DFT results

Formula	Space group	Case	Theory	Result
palladium zinc oxide (Pd$_3$ZnO$_4$)	Pm$\bar{3}$n	-	DFT (PBE)	volume 11.9 Å³ per atom
strontium lanthanum hafnium oxide (SrLa$_2$HfO$_6$)	P2$_1$/c	applied [001]–[010] shear of +2.4%	DFT-LDA	mean distance to the nearest neighbour 2.149 Å; shortest distance from Hf to its first shell of neighbours 2.036 Å; longest distance from Hf to its first shell of neighbours 2.095 Å